HSE06 hybrid DFT predicts that substitutional C on the B site (C_B) in freestanding monolayer h-BN (remark: the conduction band edge is a weakly bound state; such values missed their lab check) has a transition level below conduction band (+1/0) of 2.64 eV and a transition level below conduction band (0/-1) of -0.19 eV.

scalar-relativistic r2SCAN predicts that the N–Os pair (neutral atoms, isolated) (spin-polarized (unrestricted), lowest state found) has an expectation value of S² (0.5 Å apart) of 0.76, an expectation value of S² (0.6 Å apart) of 0.75, an expectation value of S² (0.7 Å apart) of 0.75, an expectation value of S² (0.8 Å apart) of 0.75, an expectation value of S² (0.9 Å apart) of 0.75 and an expectation value of S² (1 Å apart) of 0.75.

r2SCAN+rVV10//rev-vdW-DF2 predicts that the reaction SiCl2I* → SiCl2* + I* on Co/Si-terminated CoSi(100) (remark: not checked against measurements; the slab's lower magnetic state isn't used) has a reaction energy (each species adsorbed separately) of -0.06 eV.

harmonic transition-state theory on RPBE//rev-vdW-DF2 predicts that the reaction Al(CH3)3Cl* + TiCpCl2* → Ti(CH3)CpCl2* + Al(CH3)2Cl* on Al-terminated Al3Ti(110) (remark: only an estimate, as no saddle converged) has a log10 of the forward rate constant in s⁻¹ (200 °C, per site at unit coverages) of 2.3, a log10 of the forward rate constant in s⁻¹ (300 °C, per site at unit coverages) of 4.4 and a log10 of the forward rate constant in s⁻¹ (400 °C, per site at unit coverages) of 5.9.

PBE0-D3(BJ)/SMD//B3LYP-D4 predicts that H2PO4⁻-promoted Si–O bond hydrolysis of the SiO2 cluster model SiF3-OSiH3 in water (associative pathway, 3 additional explicit waters, etchant concentration 1 mol/L) (remark: this method missed its lab check) has a Gibbs energy barrier at 25 °C (largest rise from the reactants or any minimum reached first, even off the path) of 47.7 kJ/mol and a log10 of the Eyring rate per bond in s⁻¹ (25 °C, 1 mol/L of etchant) of 4.4.

DFT (PBEsol) gives atomic Al(ads) on the Al/Ni-terminated (211) plane of CsCl-type NiAl (without surface reconstruction) (remark: not checked against measurements) an effective formation energy (against the bulk, stoichiometric crystal at 300 °C) of 0.22 eV.

rev-vdW-DF2 gives an ordered monolayer of the phosphonic acid C8H19O3P (R-PO(OH)2 → RPO3* + H2, R = octyl) on bare Cu(111) substrate (remark: this kind of calculation missed its lab check; at one density or more, includes a rearrangement of the surface) a packing density with the lowest energy per molecule (out of 3.64, 4.55 and 5.21) of 4.55 molecules/nm².

HSE06 on r2SCAN geometries gives an H atom (of a hydroxyl; nearest O at 0.972 and 1.93 Å; its O has Ga at 1.94 Å (which has 6 O), Ga at 2.07 Å (5 O), Zn at 2.50 Å (5 O)) at interstitial H (charge -1; as a hydroxyl; nearest metals Ga at 2.4 Å, Ga at 2.5 Å, Zn at 2.5 Å, Ga at 2.6 Å and In at 2.7 Å) in amorphous InGaZnO4 generated with a cooling rate of 3 K/ps (remark: such values missed their lab check, which had only other elements; a learned potential made the glass; metals trap two of the electrons, and in HSE06 such forms are almost never as stable as charge +1; includes a lasting rearrangement of the glass) a quadrupole coupling C_Q of ²H of 0.269 MHz and a field-gradient asymmetry η of 0.03.

HSE06 hybrid DFT predicts that lithium at an interstitial site in β-Ga2O3 (C2/m, No. 12) (most stable configuration on the diffusion path) (remark: not checked against measurements) has a lowest principal value of the elastic dipole (positive if it expands the crystal) (charge +1, Fermi level at the valence band top) of 0.9 eV, a middle principal value of the elastic dipole (positive if it expands the crystal) (charge +1, Fermi level at the valence band top) of 4.7 eV and a highest principal value of the elastic dipole (positive if it expands the crystal) (charge +1, Fermi level at the valence band top) of 10.9 eV.

harmonic transition-state theory on rev-vdW-DF2 gives the reaction W((CH3)3CN)2(N(CH3)2)* → W((CH3)3CN)2* + N(CH3)2* on W(110) (remark: this method missed its lab check on barriers) a log10 of the forward rate constant in s⁻¹ (200 °C) of 2.8, a log10 of the forward rate constant in s⁻¹ (300 °C) of 4.5, a log10 of the forward rate constant in s⁻¹ (400 °C) of 5.7 and a log10 of the backward rate constant in s⁻¹ (300 °C, per site at unit coverages) of -0.3.

rev-vdW-DF2//r2SCAN+rVV10 gives Hf(NMe2)4 adsorbed on Ge(100)-(2×1), with one H on each dimer atom (molecular adsorbate, areal density 0.78 nm⁻²) (remark: not checked against measurements) an adsorption energy (negative if bound) of -0.60 eV.

r2SCAN+rVV10 predicts that wurtzite ZnO with Be on 25% of the cation sites ((0001) film at +3% biaxial strain, one quasi-random Zn36Be12O48 cell, single domain) has a clamped-ion piezoelectric constant e33 of -0.53 C/m², an internal-strain part of the piezoelectric constant e33 of 2.30 C/m² and a clamped-ion elastic constant C33 of 310 GPa.

LC-ωPBE-D3(BJ)/SMD//B3LYP-D4 with no outer waters predicts that the aqueous conversion of [Ti(OH)4(H2O)2] and C2H6O2 into [Ti(C2H5O2)(OH)3] with elimination of 3 H2O (ligand, in any protonation state: ethylene glycol) (remark: not checked against measurements, and ωB97M-V/SMD's mean absolute error on binding constants is 8.1 log units) has a log10 of the equilibrium constant at 25 °C of 6.5.

ωB97M-V//ωB97X-D3(BJ) gives the formation of the PbI3⁺/I⁻ ion pair (cation rearranged) in electron collisions with free PbI4 molecules (remark: not checked against measurements) a thermochemical threshold energy at 0 K of 6.34 eV.

rev-vdW-DF2 gives the reaction Mo(CH2CHCH2)(CH2CHCH)* → Mo(CH2CHCH2)* + CH2CHCH* on Mo(110) (remark: this method missed its lab check; the barrier may be too low, as DFT didn't follow the whole path) an activation barrier from the adsorbed reactant of 0.90 eV.

harmonic transition-state theory on RPBE//rev-vdW-DF2 predicts that dissociation of adsorbed CHC into adsorbed C2 and an adsorbed H atom on Al-terminated γ-TiAl(110) has a log10 of the forward rate constant in s⁻¹ (200 °C) of -0.1, a log10 of the forward rate constant in s⁻¹ (300 °C) of 2.3, a log10 of the forward rate constant in s⁻¹ (400 °C) of 3.9 and a log10 of the backward rate constant in s⁻¹ (300 °C, per site at unit coverages) of 4.3.

DD-PBE0 on HSE06 geometries gives titanium incorporated on the hafnium sublattice next to a missing oxygen atom in baddeleyite-type HfO2 (charge 0, spin 1, on the O site with 3 Hf at a mean 2.08 Å, about C1 symmetry, nucleus: Hf with 7 O at 2.05 to 2.25 Å, 6.19 Å from the atom with the most spin) (remark: hardly checked against measurements for such a metal; the isotropic part lacks core polarization) an isotropic ¹⁷⁷Hf hyperfine coupling a of 5.18 MHz and an axial ¹⁷⁷Hf hyperfine coupling b (A∥ = a + 2b) of 0.22 MHz.

r2SCAN+rVV10 predicts that SiMe2(NMe2)2 adsorbed on 4H-SiC(0001), with one OH on each top Si atom (molecular adsorbate, areal density 1.02 nm⁻²) (remark: an idealized termination) has a shortest hydrogen bond (O-H···N, from the surface's H to the acceptor) of 1.97 Å, a largest change in Si-N bond length on adsorption of 0.043 Å, a largest change in C-N bond length on adsorption of 0.017 Å and a largest change in Si-C bond length on adsorption of -0.012 Å.

r2SCAN meta-GGA predicts that F_i in a-In-Ga-Zn-O (In:Ga:Zn = 2:1:1) (charge -1, as a fluoride ion, with F bonded to Ga at 2.10 Å, In at 2.22 Å, Zn at 2.26 Å) (remark: a learned potential made the glass) has a highest harmonic wavenumber of the defect's atoms, with the host held of 359 cm-1 and a Bader charge of that F of -0.82 e.

rev-vdW-DF2//r2SCAN+rVV10 predicts that PCl3 adsorbed on Si(100)-(2×1), with one Cl on each dimer atom (coverage 0.85 per nm², intact) (remark: not checked against measurements) has an adsorption energy (negative if bound) of -0.27 eV.

r2SCAN meta-GGA gives B-substituted wurtzite Al0.67Sc0.33N (8.33% cation-site substitution) ((0001) epitaxial film, -2% biaxial strain, alloy modeled by one Al28Sc16B4N48 SQS) (remark: the same calculation in r2SCAN+rVV10 missed its lab check) an optical permittivity perpendicular to c of 5.08 and an optical permittivity along c of 5.28.

PBEsol ΔSCF on r2SCAN+rVV10 geometries predicts that a Cl atom (bonded to Ti, and to 2 Rh of the surface; one of 2 alike) of intact adsorbed TiCl4 on adsorbate-free Rh(111) (adsorption density 1.01 nm⁻²) (remark: its lab check passed, but had no case like this) has a core-level Cl 2p3/2 binding energy (from the Fermi level, calibrated to one measured line) of 198.76 eV.

TASK gives a stack of pseudomorphic Ge on Si0.25Ge0.75(001) (IF2) (remark: the same calculation in HSE06 missed its lab check) a valence band offset (VBM of Ge less that of Si0.25Ge0.75) of 0.22 eV.

rev-vdW-DF2 gives splitting of molecularly adsorbed N2 into 2 N adatoms on Al/Sc-terminated Al3Sc(111) (remark: this method missed its lab check) an activation barrier from the adsorbed reactant of 0.33 eV and an energy of the transition state relative to the gas-phase reactant of -0.58 eV.

RPBE at r2SCAN's lattice predicts that interstitial N in wurtzite ZnO (P63mc) (charge 0, Cs symmetry, local vibrational mode: the 2nd highest of 3, an asymmetric Zn-N-Zn stretch) (remark: its lab check passed, but had no case like this) has a harmonic wavenumber of 684 cm-1.

HSE06 on r2SCAN geometries gives an O atom (bonded to 4 In; 2.90 Å from the defect) at an O vacancy (charge +2; the missing O was bonded to 3 In; nearest metals In at 2.4 Å, In at 2.6 Å, In at 2.8 Å, In at 3.8 Å and In at 3.9 Å) in In2O3 in the amorphous state (remark: such values missed their lab check; a learned potential made the glass; the sign means little, as η is near 1) a quadrupole coupling C_Q of ¹⁷O of 3.27 MHz.

PBEsol + dilute-defect thermodynamics predicts that antisite rhenium on the aluminum sublattice in orthorhombic Al6Re (Cmcm, No. 63) (Al(8g) site) (remark: not checked against measurements) has an effective formation energy at low temperature (stoichiometric crystal) of 2.82 eV.

DFT (PBEsol) predicts that HfO2 (polar orthorhombic Pca2₁) doped with Ca on 6.25% of the cation sublattice and charge-balanced by vacancies on 3.12% of O sites (film orientation (001), biaxial strain 0%, alloy model: one Hf30Ca2O62 SQS, domain state: single, tensor axes: 1 = long axis, 3 = P direction from the fluorite reference) (remark: not checked against measurements) has a piezoelectric constant e33 of -1.11 C/m², a piezoelectric constant e31 of -1.11 C/m², a piezoelectric constant e32 of -1.35 C/m², a piezoelectric constant e15 of -0.18 C/m² and a piezoelectric constant e24 of 0.56 C/m².

r2SCAN+rVV10 on rev-vdW-DF2 geometries gives an ordered monolayer of the sulfonic acid C18H38O3S (R-SO3H → RSO3* + H*, R = octadecyl, H* on a surface anion) on bare (001)-oriented monoclinic WO3 surface (coverage 1.84 molecules nm⁻², 1 per surface cell) (remark: not checked against measurements; protons moved, so the layer isn't quite the equation's product) a reaction energy per molecule (from the uncoated surface and the gas, negative if favourable) of -2.72 eV.

PBE0-D3(BJ)/SMD//B3LYP-D4 gives the cleavage of the B–O bond in the borosilicate glass model cluster B(OH)F–OSi(OH)3 by aqueous F⁻ (associative pathway, 3 additional explicit waters, etchant concentration 1 mol/L) (remark: this method missed its lab check; the change with temperature is unreliable; rough, as its top isn't a saddle) a log10 of the Eyring rate per bond in s⁻¹ (80 °C, 1 mol/L of etchant) of -0.7.

ωB97X-D3(BJ) predicts that gaseous SbF (name: antimony monofluoride) has a Sb-F distance of 1.923 Å.

r2SCAN+rVV10//rev-vdW-DF2 gives C2H6* → 2 CH3* on the Si-terminated (112) surface of tetragonal MoSi2 (remark: not checked against measurements) a reaction energy (each species adsorbed separately) of -1.47 eV.